DFT results

Y$_{3}$HfRu$_{4}$ in R$\bar{3}$m was studied in r2SCAN, where its unscreened plasma energy of the conduction electrons equals 5.86 eV, its minimum principal-axis bare plasma energy ħω_p,min equals 5.75 eV, its position of the lowest plasmon resonance equals 11.77 eV, its solar-weighted absorptance of an optically thick sample equals 43 %, its light transmittance τ$_{v}$ of a 10 nm layer equals 34 % and its hyperbolic window width equals 0.00 eV.
Within r2SCAN+rVV10, Hg3(BF4)2 in R-3m is found to have a cell volume per atom of 15 A^3/atom.
Within r2SCAN, CaY$_{2}$ in I4/mmm is found to have a hyperbolic window width of 0.00 eV and a mean ε2 over 800–2500 nm (interband only, no Drude term) of 32.
Nb$_{2}$VPt in P4$_{2}$/mmc was studied in r2SCAN, where its DOS at the Fermi level (SOC included) equals 0.92 per eV per atom and its cohesive energy including spin-orbit coupling equals 6.07 eV atom⁻¹.
Within r2SCAN+rVV10, MnAs$_{2}$Te$_{4}$ in C2/m is found to have an enthalpy of formation of -0.1 eV atom⁻¹.
Within r2SCAN+rVV10, La$_{6}$Ge$_{3}$TeS$_{2}$ in C2/m is found to have an occupied Ge 4p band center relative to the Fermi level of -0.82 eV, a Te 5s PDOS per atom integrated over occupied states of 1.6, an occupied Te 5s band center relative to the Fermi level of -11.38 eV, a Te 5p PDOS per atom integrated over occupied states of 4.4, an occupied Te 5p band center relative to the Fermi level of -3.18 eV and a S 3p PDOS per atom integrated over occupied states of 4.7.
Within r2SCAN, LaYPdAg in Amm2 is found to have a La 5d PDOS per atom integrated over occupied states of 2.3, an occupied La 5d band center relative to the Fermi level of -2.02 eV, a La 4f PDOS per atom integrated over occupied states of 0.2, an occupied La 4f band center relative to the Fermi level of -2.00 eV, an Y 4d PDOS per atom integrated over occupied states of 1.9 and an occupied Y 4d band center relative to the Fermi level of -1.80 eV.
Within r2SCAN, Y$_{10}$FeCd$_{3}$ in P6$_{3}$/mmc is found to have a total magnetic moment per atom of 0.0 μ_B/atom.
Within r2SCAN, Hf$_{6}$N in P$\bar{3}$1c is found to have an incompressibility of 133 GPa.
Within HSE06, Y$_{6}$MgSi$_{2}$S$_{14}$ in P3 is found to have a theoretical band gap E$_{g}$ of 3.1 eV. Experiment gives Y6MgSi2S14 (hexagonal, P63) a band gap of 2.26 eV.
Within r2SCAN+rVV10, BSeF in C2/m is found to have a B–F nearest-neighbor distance of 1.34 Å and a B–Se nearest-neighbor distance of 2.10 Å.
Within r2SCAN + spin-orbit coupling, AgSbS$_{2}$ in Pnma is found to have a hole-band spin splitting of 0.00 meV, an α (VB spin splitting) of 0.00 eV Å, a spin splitting of the conduction band of 0.00 meV and a conduction band spin splitting parameter α$_{c}$ of 0.00 eV Å.
Within r2SCAN, Ti3Ru2Pd in P4/mmm is found to have an electric field gradient (EFG) V$_{zz}$ at ruthenium nuclei of 1.37 ×10²¹ V/m², a (V$_{xx}$ − V$_{yy}$)/V$_{zz}$ at the Ru site of 0.00, a modulus of the ruthenium nuclear quadrupole coupling e²Qq/h of 15.3 MHz, a Ru NQR frequency ν$_{NQR}$ (highest line) of 4.58 MHz, an electric field gradient (EFG) V$_{zz}$ at palladium nuclei of -1.93 ×10²¹ V/m² and a (V$_{xx}$ − V$_{yy}$)/V$_{zz}$ at the Pd site of 0.00.
Within r2SCAN, LaPdAl2Ge in I4mm is found to have a La 5d PDOS per atom integrated over occupied states of 2.2, an occupied La 5d band center relative to the Fermi level of -2.57 eV, a La 4f PDOS per atom integrated over occupied states of 0.2, an occupied La 4f band center relative to the Fermi level of -1.93 eV, a Pd 4d PDOS per atom integrated over occupied states of 9.3 and an occupied Pd 4d band center relative to the Fermi level of -4.10 eV.
Ba2Ga3Bi2 in C2/m was studied in r2SCAN+rVV10 (remark: metallic, and in good metals electrons carry most of the heat), where its K/μ equals 2.02, its v$_{l}$ equals 2.87 km/s, its transverse wave speed c$_{T}$ equals 1.57 km/s, its Debye velocity equals 1.75 km/s, its characteristic Debye temperature Θ equals 165 K and its κ$_{min}$ equals 0.34 W/m·K.
Within r2SCAN+rVV10, In$_{2}$GaI$_{8}$ in C2/m is found to have an enthalpy of formation of -0.5 eV atom⁻¹.
ZrPd$_{4}$Al$_{3}$ in R$\bar{3}$m was studied in r2SCAN, where its cell volume per atom equals 16 A^3/atom.
ScPd$_{5}$Ge in P4/mmm was studied in r2SCAN, where its shear modulus G equals 65.5 GPa, its elastic modulus equals 173 GPa, its Poisson coefficient equals 0.32, its density ρ equals 9.68 g/cm3, its B equals 161 GPa and its universal elastic anisotropy (A$_{U}$) equals 0.30.
HfZr$_{3}$V$_{8}$ in R3m was studied in r2SCAN, where its mean atoms-in-molecules (AIM) charge on Hf equals 0.91 e, its mean atoms-in-molecules (AIM) charge on Zr equals 1.00 e and its mean atoms-in-molecules (AIM) charge on V equals -0.49 e.
Mg2IrPd in Fm-3m was studied in r2SCAN, where its enthalpy of formation equals -0.5 eV atom⁻¹.
Within r2SCAN+rVV10, Ca$_{5}$GaBr$_{5}$ in C2/m is found to have an electron m* at 4° relative to the c axis of 0.32 mₑ, an effective mass of conduction electrons along a direction inclined 4° to the reciprocal lattice vector a* of 0.45 mₑ and an electron effective mass along [010] of 1.4 mₑ.
Within r2SCAN, La$_{2}$Pd$_{9}$Ga in Cmmm is found to have an electric field gradient (EFG) V$_{zz}$ at lanthanum nuclei of 11.1 ×10²¹ V/m², a (V$_{xx}$ − V$_{yy}$)/V$_{zz}$ at the La site of 0.07, a modulus of the lanthanum nuclear quadrupole coupling e²Qq/h of 55.5 MHz, a La NQR frequency ν$_{NQR}$ (highest line) of 11.9 MHz, an electric field gradient (EFG) V$_{zz}$ at gallium nuclei of 8.97 ×10²¹ V/m² and a (V$_{xx}$ − V$_{yy}$)/V$_{zz}$ at the Ga site of 0.64.
CuMnInTe$_{3}$ in Cm was studied in r2SCAN+rVV10, where its magnitude of m$_{s}$(Mn) with SOC equals 4.30 Bohr magnetons.
RbNa2AgO2 in Pnnm was studied in r2SCAN shifted to the HSE06 gap, where its real part of the refractive index for E ∥ a at 589 nm equals 1.91, its refractive index along the b axis at 589 nm equals 1.96 and its refractive index n in the crystallographic c direction at λ = 589 nm equals 1.87.